Simulation summary

MgV₂O₅ in #63 by r2SCAN -> largest atomic moment 0.69 μB, magnetisation 0.00 T, lead of parallel spins over the best other order -5 meV per magnetic atom
PdTiO₂ in #51 by r2SCAN+U+rVV10 (remark: the magnetic order is undecided) -> largest atomic moment 0.26 μB, magnetisation 0.04 T, size of the spin polarisation at Fermi level 44 %, lead of parallel spins over the best other order 0.0 meV per magnetic atom
NbSeF₂ in #155 by r2SCAN+rVV10 -> volume 20 Å³ per atom
YMg₃AsP₂ in #166 by r2SCAN+rVV10 -> density 3.14 g/cm³, energy above competing phases 46 meV/atom, cohesive energy 3.91 eV/atom
mercuric selenide(001) in #62 by r2SCAN+rVV10 -> surface energy 0.4 J/m²
Na₂Mg₆(CO₃)₇ in #150 by HSE06 -> computed band gap 6.8 eV
beryllia in #109 by DD-r2SCANH -> computed band gap 7.9 eV [observed: BeO (P63mc): band gap 10.6 eV]
Fe2Al5Ge3 in Pmma by r2SCAN -> density 4.67 g/cm³, energy above competing phases 74 meV/atom, cohesive energy 3.98 eV/atom, states at Fermi level 0.23 per eV per atom
SiB₁₂C₂ in #8 by a learned potential, on a structure that the potential relaxed and DFT didn't -> volume by a learned potential, on a structure that it relaxed and DFT didn't 7.93 Å³ per atom, formation energy by a learned potential, on a structure that it relaxed and DFT didn't -0.063 eV per atom, energy above rivals by a learned potential, on a structure that it relaxed and DFT didn't 37 meV per atom
HfWRu in #63 by r2SCAN -> density 14.98 g/cm³, energy above competing phases 251 meV/atom, cohesive energy 7.20 eV/atom, states at Fermi level 0.75 per eV per atom
NFO(121) in #12 by r2SCAN+U -> surface energy 1.6 J/m²
Au₂RuO₆ in #139 by r2SCAN -> density 8.44 g/cm³, energy above competing phases 112 meV/atom, cohesive energy 3.72 eV/atom
Co3MnSe4 in P-3m1 by r2SCAN+rVV10 -> largest atomic moment 3.89 μB, magnetisation 0.00 T, size of the spin polarisation at Fermi level 0.00 %, lead of parallel spins over the best other order -52 meV per magnetic atom
La₆Fe₂Ga in #71 by r2SCAN -> bulk modulus 36 GPa
Hf₆Ti₂₀FeC₂₇ in #225, double counting: fixed, bands: r2scan, kelvin: 600 by r2SCAN+DMFT at 600 K with a fixed double counting, paramagnetic -> paramagnet's gap by DMFT 0.0 eV, paramagnet's largest lasting local moment along one axis by DMFT 1.07 μB, largest instantaneous local moment along one axis by DMFT 1.91 μB
Mg3TaO5 in P3 by r2SCAN -> volume 10 Å³ per atom
Ca₅(BO₃)₃F in #8 by r2SCAN -> net moment 0.0 μB per atom
BaAuGaSe₃ in #103 by r2SCAN+rVV10 -> density 6.66 g/cm³, energy above competing phases 12 meV/atom, cohesive energy 4.01 eV/atom
AuSb2O6 in P-1 by r2SCAN+rVV10 -> largest atomic moment 0.32 μB, magnetisation 0.00 T, size of the spin polarisation at Fermi level 0.00 %, lead of parallel spins over the best other order -14.9 meV per magnetic atom
K5Co7O12 in P1 by r2SCAN+U -> computed least direct gap 1.19 eV
InBS₃ in #2 by r2SCAN+rVV10 -> computed least direct gap 2.40 eV
Ti₄Fe₃RuRh₃Sn₄ in #215 by r2SCAN -> volume 16 Å³ per atom
Fe11Ni9Si12 in Amm2 by r2SCAN -> bulk modulus 192 GPa
Bi₂NiO₅ in #1 by r2SCAN+U+rVV10 -> volume 13 Å³ per atom
Pd₂Pt₂In(111̄) in #15 by r2SCAN -> surface energy 1.5 J/m²
barium pernitride in #136 by r2SCAN -> net moment 0.0 μB per atom
Li₂Sn₃S₄(022̄1) in #166 by r2SCAN+rVV10 (remark: perhaps lowered by a distortion) -> surface energy 0.2 J/m²
CrWF7 in C2/c by r2SCAN+U+rVV10 -> computed least direct gap 1.44 eV
Mn₂AlC in #166 by PBEsol -> shear modulus 97 GPa, Young's modulus 242 GPa
Lu₂BeO₄ in #139 by r2SCAN -> shear modulus 132 GPa, Young's modulus 329 GPa
Cu5FeSc6O13 in P3m1 by r2SCAN+U -> bulk modulus 155 GPa
LiGdHfO₄ in #58 by r2SCAN+rVV10 -> volume 12 Å³ per atom